polar orthorhombic (Pca21) ZrO2 with Sr on 3.12% of the cation sites and compensating vacancies on 1.56% of the O sites (biaxially strained (-2%) (111) film, single Zr31SrO63 SQS, coherent polarization reversal, O-crossing path through Pbcm (cation planes traversed)) was studied in DFT (LDA) (remark: the same calculation in r2SCAN+rVV10 missed its lab check; real films switch at far lower fields), where its intrinsic coercive field from the path's steepest slope (forward) equals 14.7 MV/cm and its intrinsic coercive field from the path's steepest slope (backward) equals 17.3 MV/cm.